Si vacancy with added H near the interface of nitrided SiO2 on 4H-SiC(11-20), interface 1, 2.2 Å inside the 4H-SiC by HSE06 (remark: one site in one model; the passivant doesn't stay bonded at the defect; the defect moves or rebonds away from this site; includes a wider rearrangement of the stack; its rebonding leaves an atom further out short of a bond; its depth differs with its charge; this method missed its lab check) => Fermi level above the 4H-SiC VBM at which charge states +3 and +2 have equal formation energy 0.84 eV